Compound	Symmetry	Theory	Result
SrMg2GeSi	I4mm	r2SCAN meta-GGA	silicon electric field gradient (V_zz) 3.86 ×10²¹ V/m²; asymmetry parameter of the electric field gradient at Si 0.00
ZrPd9Bi2	P4/mmm	r2SCAN meta-GGA	mean Bader charge on zirconium atoms 1.83 e; mean Bader charge on palladium atoms -0.34 e; mean Bader charge on bismuth atoms 0.61 e